Calculations on ordered Ta0.5Nb0.5N (Pmm2, no. 25) with DFT-PBEsol yield a B0 of 350 GPa.
Calculations on NiCuLaGe2 (I-4m2, no. 119) with PET-OMat-S (machine-learned potential) yield a B0 of 98 GPa.
With B3LYP, we obtain for ordered Mg0.75Cd0.25S0.25Te0.75 (R3m, no. 160) a B0 of 38 GPa.
Calculations on VYN2 (P6_3/mmc, no. 194) with PET-OMat-S (machine-learned potential) yield a B0 of 200 GPa.